Computed values

HISS predicts that α-BFO ((112̄0)-plane biaxial strain: +1%) has a computed electronic band gap of 4.29 eV. r2SCAN gives OsAl2B2 (space group P4/mbm) a computed electronic band gap of 0.00 eV. r²SCAN+SOC predicts that NbRuCu (space group I4mm, No. 107) has a computed electronic band gap of 0.00 eV. HSE06 gives Zn₅Mn₂Sb (space group I4mm, No. 107) (remark: not the ground state) a computed electronic band gap of 0.00 eV.